Within ωB97M-V/C-PCM//B3LYP-D4 with no outer waters, [Fe(H2O)6]³⁺ + C2H3N3 ⇌ [Fe(C2H3N3)(H2O)5]³⁺ + H2O in water (ligand, in any protonation state: 1,2,4-triazole) (remark: the same calculation in ωB97M-V/SMD missed its lab check) is found to have a base-10 logarithm of the binding constant K at 25 °C of 5.5.

Within DFT (r2SCAN), a Ga atom (bonded to 4 O; 3.82 Å from the defect) at an O vacancy (charge +2; the missing O was bonded to 1 In, 1 Ga and 1 Zn; nearest metals In at 2.2 Å, Ga at 2.5 Å, Zn at 2.7 Å, Zn at 3.0 Å and Ga at 3.8 Å) in non-crystalline In–Ga–Zn oxide with [In]:[Ga]:[Zn] = 1:3:2 (remark: such values missed their lab check; a learned potential made the glass; includes a lasting rearrangement of the glass) is found to have a ⁷¹Ga QCC (C_Q) of 22.6 MHz and a quadrupolar asymmetry parameter ηQ of 0.45.

Within r2SCAN+rVV10, PhSH adsorbed on amorphous SiO2 with 2.1 OSiMe3 and 2.1 OH per nm² (coverage 0.69 per nm², intact) (remark: one small patch, and a learned potential made the glass) is found to have a net atoms-in-molecules (Bader) charge on the adsorbate of 0.05 e and a vacuum energy level shift on adsorption of -0.18 eV.

Within hybrid DFT (HSE06), polar orthorhombic HfO2 (space group 29) with cation-site Fe at 18.8% and compensating O vacancies on 4.69% of the O sublattice (stress-free, one Hf26Fe6O61 SQS, monodomain, 1 = long axis, 3 = polarization direction with fluorite as the nonpolar reference) (remark: not checked against measurements) is found to have an elastic tensor component C11 of 261 GPa, an elastic tensor component C22 of 358 GPa, an elastic tensor component C33 of 361 GPa, an elastic tensor component C23 of 109 GPa, an elastic tensor component C13 of 66 GPa and an elastic tensor component C12 of 95 GPa.

Within ωB97M-V//PBE0-D3(BJ), the gas-phase reaction Al(C2H5)2(CH3) → Al(C2H5)(CH2)(CH3) + CH3 (remark: not checked against measurements) is found to have a reaction enthalpy ΔrH at T = 298 K of 343.3 kJ mol⁻¹.

A Si atom (in CH3Cl2Si; bonded to C and 2 Cl, and to Si of the surface) of reacted SiMeCl3 (split into CH3Cl2Si (on Si) and Cl (on Si)) on bare Si(100), with buckled dimers (p(2×2)) (coverage 0.85 per nm²) was studied in HSE06 ΔSCF on r2SCAN+rVV10 geometries (remark: not checked against measurements; other products may be lower), where its core-level Si 2p3/2 binding-energy shift (relative to Si bonded to C and 3 Cl in gaseous SiMeCl3) equals -2.53 eV.

Within LAK + Boltzmann transport with a constant mean free path, Zr9Pt11 in I4/m (r2SCAN structure) (remark: the same calculation in r2SCAN missed its lab check; the mean Hall coefficient's sign depends on the scattering that is assumed) is found to have an ordinary Hall coefficient R0 at 295 K in a weak field parallel to a (negative for electron-like carriers) of -0.145 ×10⁻¹⁰ m³/C, a normal Hall coefficient at 295 K in a weak magnetic field parallel to c (negative for n-type conduction) of 2.49 ×10⁻¹⁰ m³/C and an orientationally averaged weak-field ordinary Hall coefficient at 295 K of 0.732 ×10⁻¹⁰ m³/C.

Within rev-vdW-DF2 on r2SCAN+rVV10 geometries, the reaction Si-O + HF → Si-F + H-O of one molecule with one Si-O bond in amorphous-phase Al2SiO5 (single representative site, bond length 1.64 Å, bond angle 129° at the leaving O, nearest neighbors 4 O for the attacked Si and 1 Si and 1 Al for the leaving O) (remark: the same calculation in r2SCAN+rVV10 missed its lab check on reaction energies; a learned potential made the glass; the search is unsure in glasses with a metal; the molecule splits at another bond first) is found to have a ΔrE relative to the infinitely separated molecule and glass, negative if exoergic of 0.40 eV.

EtOH adsorbed on amorphous Al2O3 with 7.2 OH per nm² (intact molecule, surface coverage 0.90 nm^-2) was studied in r2SCAN+rVV10 (remark: one small patch, and a learned potential made the glass; the surface is metastable, as it has a lower form), where its length of the shortest adsorbate-to-surface O-Al bond equals 1.97 Å, its largest Δd(C-O) on adsorption equals 0.028 Å and its largest Δd(C-H) on adsorption equals -0.011 Å.

the Ta-O scission intermediate (Ta2O5 model cluster: TaO(OH)2-OTaO(OH)2, etchant: Cl⁻, solvent: water) (3 further explicit waters, etchant at 1 mol/L, a path on which the metal first binds the new group; at this point: with the bond whole and a new group other than water on the metal) was studied in ωB97M-V/SMD//B3LYP-D4, where its Ta–O(leaving group) Wiberg bond index equals 0.40, its intrinsic atomic orbital (IAO) charge on the Ta center equals 1.85 e, its partial charge on the leaving oxygen from intrinsic atomic orbital analysis equals -0.81 e and its WBI(Ta–Cl, new bond) equals 0.35.

the gas-phase reaction AlCl2(dmp) → AlCl2 + dmp (dmp: 3-dimethylaminopropyl) was studied in a collision-limit estimate on ωB97M(2)//PBE0-D3(BJ) (remark: not checked against measurements), where its log10 k∞ (s⁻¹), upper bound, 200 °C equals -31.0, its log10 k∞ (s⁻¹), upper bound, 300 °C equals -21.9 and its log10 k∞ (s⁻¹), upper bound, 400 °C equals -15.5.

Within a mean-field microkinetic model on rev-vdW-DF2 (worse than guessing on published processes), Ru growth on Ru(0001) by thermal ALD with Ru(acac)2(CO)2 as the precursor and NH3 followed by H2 as co-reactants (doses: 10 Pa for 2 s then 100 Pa for 10 s then 100 Pa for 10 s, with 5 s purges, acac: acetylacetonate) (remark: this model missed its lab check; the model has no sink for the precursor's carbon, so any that stays limits growth; no sign that the precursor is stable; rests on which adsorbates are assumed to crowd each other; the precursor may go on decomposing, so the real window may end far lower; the film may be impure) is found to have an ALD process window, max. temperature (50–400 °C scanned) of 400 °C.

the 180° domain wall on (010) in polar orthorhombic (Pca21) ZrO2 (tetragonal mode keeps its sign, polar-layer registry shifted by half a unit cell, lattice strain of +1.5% in a and 0% in b, normal to the polar direction) was studied in HSE06 on r2SCAN+rVV10 geometries (remark: not checked against measurements), where its domain wall energy equals 222.7 mJ/m² and its Eb for whole-wall migration by one step, oxygen staying within its cation tetrahedron equals 45.0 mJ/m².

the reaction 2 MoOCl4(g) + 7/2 SiH3N(CH3)2(g) → MoSi2(s) + MoO2Cl2(g) + 3/2 SiCl4(g) + 7/2 CH3NCH2(g) + 7 H2(g) was studied in ωB97M(2) with measured sublimation enthalpies and rev-vdW-DF2's formation energy of the solid (remark: the same calculation in ωB97M-V missed its lab check), where its reaction enthalpy at 298 K equals -2.15 eV.

Within LAK, Ir3Lu2Si5 in Ibam, #72 (at the r2SCAN equilibrium geometry, lattice constants ordered c < a < b) is found to have a ⟨vF⟩ of 4.06 ×10⁵ m/s.

the reaction H2O* + Cl* → HCl* + OH* on Rh(211) was studied in harmonic transition-state theory on optB88-vdW//rev-vdW-DF2 (remark: the same calculation in rev-vdW-DF2 missed its lab check on barriers; freeing the products takes more than this barrier; a reactant or product has no intact minimum), where its log10 of the forward rate constant in s⁻¹ at 200 °C, per site at unit coverages equals 0.1, its log10 of the forward rate constant in s⁻¹ at 300 °C, per site at unit coverages equals 2.1 and its log10 of the forward rate constant in s⁻¹ at 400 °C, per site at unit coverages equals 3.5.

polar orthorhombic HfO2 (space group 29) with cation-site Sr at 3.12% and compensating O vacancies on 1.56% of the O sublattice ((111) thin film, in-plane biaxial strain +2%, one Hf31SrO63 quasirandom supercell, homogeneous ferroelectric switching along the polar/spacer layer-exchange path) was studied in DFT (LDA) (remark: the same calculation in r2SCAN+rVV10 missed its lab check; another path to the same state is lower; real films switch at far lower fields), where its homogeneous-switching coercive field from the path's steepest slope, forward equals 12.4 MV/cm and its homogeneous-switching coercive field from the path's steepest slope, backward equals 12.4 MV/cm.

Within DFT (r2SCAN), an O atom (bonded to 3 Ga; 2.97 Å from the defect) at an O vacancy holding one H (charge +1; as H on metal; the missing O was bonded to 1 In and 2 Ga; nearest metals Ga at 1.5 Å, Ga at 2.0 Å, In at 2.5 Å, In at 3.2 Å and Ga at 3.6 Å) in a-InGaZnO4 cooled at a rate of 3 × 10¹² K/s (remark: such values missed their lab check; a learned potential made the glass; includes a lasting rearrangement of the glass) is found to have a nuclear quadrupole coupling constant C_Q of ¹⁷O of 6.20 MHz and a quadrupolar asymmetry parameter ηQ of 0.19.

Within r2SCAN+rVV10, the etch step (*Si)2(*SiF)GeF + F(g) → (*Si)2GeF2 + *SiF• (F• breaking the Ge-Si dimer bond, from the Ge side) on Si0.5Ge0.5(100)-(2×1), with one F on each dimer atom (at a site where one Ge atom starts bonded to F at 1.74, Si at 2.40, Si at 2.41, Si at 2.46 Å, 1.22 nm² cell) (remark: one random arrangement of the alloy) is found to have a length of the Ge–F bond formed in the reaction, in the product geometry of 1.74 Å.

Within transition-state theory on rev-vdW-DF2//r2SCAN+rVV10, tricarbonyl(cycloheptatriene)molybdenum adsorbed on a full inhibitor layer of pyridine (bound by pyridine → C5H4N* + ½ H2; 4.6 per nm²), less one molecule per cell, on clean Mo(110) (in-plane cell area 1.54 nm², pressure of the gas 10 Pa) (remark: not checked against measurements; with estimated vibrations) is found to have a base-10 logarithm of the equilibrium fractional coverage of the intact adsorbate at 250 °C, without reactions of -8.4.

a non-bridging O with a dangling bond, bonded to one Ge, near the GeO2/Ge(001) interface of model 2 (within non-crystalline GeO2, 4.3 Å from interface no. 2) was studied in hybrid DFT (HSE06) (remark: one site in one model; one charge is only metastable; this method missed its lab check), where its Et − Ev (0/-1), Ge equals -1.03 eV.

Within r2SCAN-D4//ωB97X-D3(BJ), gaseous MeC≡CMe (name: 2-butyne) (remark: this method's mean absolute error is over its lab check's limit) is found to have a vertical ionisation energy (VIE) of 9.32 eV.

single Mn atom on freestanding monolayer h-BN with one N vacancy was studied in HSE06+rVV10 on r2SCAN+rVV10 geometries (remark: the same calculation in r2SCAN+rVV10 missed its lab check; the top is a crossing of two electronic states), where its energy at the top of the pass-through barrier, relative to the atom far from the sheet equals 1.09 eV and its ETS for penetration vs. adatom on the pristine sheet equals 1.27 eV.

A Zn atom (bonded to 4 O; 2.69 Å from the defect) at interstitial H (charge -1; as a hydroxyl; nearest metals Ga at 2.4 Å, In at 2.5 Å, In at 2.6 Å, Zn at 2.7 Å and In at 3.0 Å) in amorphous In-Ga-Zn oxide (In:Ga:Zn = 2:1:1) was studied in DFT (r2SCAN) (remark: such values missed their lab check; a learned potential made the glass; it may ionize in a larger cell; metals trap two of the electrons, and in HSE06 such forms are almost never as stable as charge +1; the sign means little, as η is near 1), where its C_Q (e²qQ/h) of ⁶⁷Zn equals 25.6 MHz and its quadrupolar asymmetry parameter ηQ equals 0.91.

Within DFT (r2SCAN), cation–anion codoped Pca2₁ Hf0.5Zr0.5O2 (V on 12.5% of cation sites, N on 6.25% of anion sites) (stress-free, one Hf14Zr14V4O60N4 SQS, monodomain, 1 = long axis, 3 = polarization direction with fluorite as the nonpolar reference) (remark: not checked against measurements; the polar phase is strongly distorted) is found to have a piezoelectric coefficient e33 of -2.06 C m⁻², a piezoelectric coefficient e31 of -3.04 C m⁻², a piezoelectric coefficient e32 of -1.50 C m⁻², a piezoelectric coefficient e15 of -0.53 C m⁻² and a piezoelectric coefficient e24 of 0.59 C m⁻².

Within B2GP-PLYP-D3(BJ)//ωB97X-D3(BJ), the gas-phase dissociative ionization e⁻ + NiF(dmap) → NiF + dmap⁺ (rearranged) + 2 e⁻ (dmap: 1-dimethylamino-2-propoxo) (remark: not checked against measurements) is found to have a thermochemical threshold at 0 K of 9.04 eV.

An F atom (bonded to Si of the surface; one of 2 alike) of reacted octafluorocyclobutane (split into C4F6 (with no bond to the surface) and 2 × F (on Si)) on bare NiSi(010), in the setting Pnma, whose b is the shortest axis (coverage 0.89 per nm²) was studied in r2SCAN+rVV10 (remark: the thin slab distorts; the surface is metastable, as it has a lower form; other products may be lower), where its adsorbate–surface F–Si bond length equals 1.61 Å and its Δz above the uppermost heavy atom of the adsorbate-free surface equals 1.6 Å.

Within rev-vdW-DF2//r2SCAN+rVV10, the reaction Ru(cymene)(chd) → C16H21Ru* + H* (by C-H scission; Ru(cymene)(chd) = (1,3-cyclohexadiene)(p-cymene)ruthenium) on a-WO3 with 4.1 OH/nm² (W native oxide model) (supercell area of 1.46 nm²) (remark: r2SCAN+rVV10 missed its lab check on barriers; a lower path may exist; one patch of a glass that a learned potential made) is found to have a transition-state energy relative to the separated reactants of 0.47 eV.

gaseous YCl2(NCO) (name: dichloro(isocyanato)yttrium) was studied in ωB97M-V//ωB97X-D3(BJ) (remark: not checked against measurements), where its vertical ionisation energy (VIE) equals 10.92 eV, its ionization energy (adiabatic) equals 10.34 eV, its vertical electron affinity equals 1.33 eV, its adiabatic electron affinity (AEA) equals 1.49 eV and its anion vertical electron detachment energy (VEDE) equals 1.69 eV.

Within r2SCAN on r2SCAN+rVV10 geometries, a vacancy of O at the 180° domain wall on (010) in polar orthorhombic (Pca21) HfO2 (with the tetragonal pattern kept and the polar layers in register, charge +2, defect at (0.25, 0.75, 0.25) of the non-polar parent's cell, 3-fold O site, one defect per 106 Å² of wall, wall moving with oxygen staying in its cation tetrahedron) (remark: not checked against measurements) is found to have an activation energy for motion of an equal area of pristine domain wall of 0.560 eV.

wurtzite Al0.75Sc0.25N with 16.7% Ga on the cation sublattice (uniform switching path through layered-hexagonal, (0001) film, ε_biax = +3%, one quasirandom Al28Sc12Ga8N48 cell) was studied in DFT (LDA), where its spontaneous polarisation along c, taken as half the switched charge equals 99.2 μC/cm².

gaseous RuF5⁻ (quintet, anion of: ruthenium pentafluoride) was studied in ωB97M-V//ωB97X-D3(BJ) (remark: the singlet is spin-contaminated, so the true gap may differ much; a ground state's spin is unsure), where its electronic energy of the singlet state with respect to the quintet state equals 0.38 eV.